Simulation summary

transition-state theory on rev-vdW-DF2//r2SCAN+rVV10 predicts that the reaction O-H* + Ru(acac)2(CO)2 → O-Ru(acac)(CO)2* + Hacac (Ru(acac)2(CO)2 = bis(acetylacetonato)dicarbonylruthenium) at a full inhibitor layer of (dimethylamino)trimethylsilane (bound by SiMe3(NMe2) + H* → SiC3H9* + C2H7N; 2.8 per nm²), less one molecule per cell, on amorphous SiO$_2$ surface with an OH density of 4.1 nm⁻² (cell footprint 1.45 nm², gas pressure set to 10 Pa) (remark: not checked against measurements; crowded by its periodic images; from a constrained structure, not a true saddle; one patch of a glass that a learned potential made; the slab has a lower form; the top may be a constrained point on the way into the layer; with estimated vibrations) has a log10 of the net rate per site in s⁻¹ at 150 °C, ignoring competing reactions of -16.5, a log10 of the net rate per site in s⁻¹ at 250 °C, ignoring competing reactions of -14.1 and a log10 of the net rate per site in s⁻¹ at 350 °C, ignoring competing reactions of -12.4.